Simulation summary

At the HSE12s level, MoNbSi(001) (Pnma) (film 12.0 angstroms in thickness) shows a density of states within about 0.2 eV of the Fermi level of 0.603 states/eV per atom.
According to HSE06, Ir3Zr2Mg(110) (P4/mmm) (film 9.3 angstroms in thickness) has a calculated band gap of 0.0 eV.
According to r2SCAN+D3(BJ)-ATM, Te at the I position (TeI) in KICl2 (R-3m) (sublattice concentration 1/7) has a net spin moment of the cell of 1 μB and a largest spin moment on one atom of 0.462 μB.
At the HSE06 level, Ge2Si3 (C2/c) shows a calculated smallest direct gap of 1.893 eV.
According to r2SCAN+rVV10, NiMgO3(0001) (R-3) (film 13.5 angstroms in thickness) has a calculated band gap of 1.2 eV.
At the MVS level, Sn at the Al position (SnAl) (next to 8 Al and 4 Ti) in Al4TaTi (I-4m2) (sublattice concentration 1/16) shows a density of states within about 0.4 eV of the Fermi level of 0.441 states/eV per atom.
At the r2SCAN level, As substituting for Se (site 2 of 3) in Pb7S4Se3 (P1) (1 in 6) (remark: doubtful: it includes the strain energy of another functional's geometry) shows a substitution energy of 1.5 eV.
At the r2SCAN level, AuNb2(100) (P4/nmm) (film 10.1 angstroms in thickness) shows a mean distance to the nearest neighbour of 2.747 Å, a distance between the film's outermost nuclei of 8.611 Å and a shortest distance between two atoms of 2.650 Å.
At the rev-vdW-DF2 level, As at the S position (AsS) (next to 3 Cu and 1 Ge) in Cu2GeS3 (Imm2) (sublattice concentration 1/15) shows a density of states within about 0.4 eV of the Fermi level of 0.211 states/eV per atom.
According to rVV10, V substituting for Ge in GeSb2Te4 (R3m) (1 in 4) has a calculated gap between filled and empty levels of 0.000 eV.
According to TM, a neutral Li-on-Rh antisite in LiRhGa2 (Fm-3m) (64-atom cell, from the pure elements) (remark: doubtful: it includes the strain energy of another functional's geometry) has a defect formation energy of 1.3 eV.
At the MACE-MPA-0 (machine-learned potential) level, a neutral Pd vacancy (VPd) in Pd3Pt5 (R-3m) (32-atom cell, Pd-rich growth conditions) shows a defect formation energy of 1.0 eV.